DFT results

AlH(CH3)2Br adsorbed on Al-terminated Al3Ti(110)
functional: rev-vdW-DF2
remark: some starts fell apart, so it may be short-lived
Al-Br bond length within the adsorbate: 2.54 Å
longest Al-C bond length within the adsorbate: 2.14 Å
Al-H bond length within the adsorbate: 1.83 Å